Calculated properties

formula  space group  method  remark  ΔEf [eV/atom]
Mg2CdZn2O5  R3m  BEEF-vdW  -  -1.9
trigonal ordered GeS0.5Se0.5Te  P3m1  DFT-LDA  -  -0.1
orthorhombic B5N2As3  Imm2  PET-MAD-S 1.6 (machine-learned potential)  -  0.0
cubic ZrSi5N8  F-43m  DFT (PBEsol)  -  -1.0
orthorhombic Co5Si  Cmmm  optB88-vdW  doubtful: it includes the strain energy of another functional's geometry  -0.1
rhombohedral RbAg2YCl6  R-3  DFT-LDA  -  -1.7
monoclinic CsK2H6N3  Cm  revTPSS  doubtful: it includes the strain energy of another functional's geometry  -0.2
orthorhombic LaYCu2In6  Amm2  DFT-LDA  doubtful: it includes the strain energy of another functional's geometry  -0.4
orthorhombic Ge2CN4  Aea2  MS0  -  0.0
Al7P3As3Sb  R3m  DFT (PBEsol)  -  -0.4
orthorhombic RuC2  Immm  HSE06 hybrid DFT  -  0.8
orthorhombic digallium pentatelluride (Ga2Te5)  Cmc21  DFT-LDA  doubtful: it includes the strain energy of another functional's geometry  -0.2
trigonal SnSi2Ge3  P3m1  HSE06 hybrid DFT  -  0.1
cubic TiMo2Pt  F-43m  MS1  -  -0.3
monoclinic ordered Sc3Al0.5Ga0.5Si2  C2/m  vdW-DF3-opt2  -  -0.7
CuAgB2Se4  P-1  optB88-vdW  doubtful: it includes the strain energy of another functional's geometry  -0.1